Calculated properties

PBE0-D3(BJ)//ωB97X-D3(BJ) gives the gas-phase ion-pair formation e⁻ + PhPO3H2 → C6H6O3P⁺ (SMILES [O]P(=O)(O)c1ccccc1) + H⁻ + e⁻ (parent molecule: phenylphosphonic acid) (remark: not checked against measurements; a ground state's spin is unsure) a thermochemical threshold at 0 K of 13.64 eV.
CCSD(T)//ωB97X-D3(BJ) gives the gas-phase dissociation ZrMeCl2 → ZrCl2 + CH3 (remark: not checked against measurements) a bond cleavage energy at 0 K of 3.16 eV.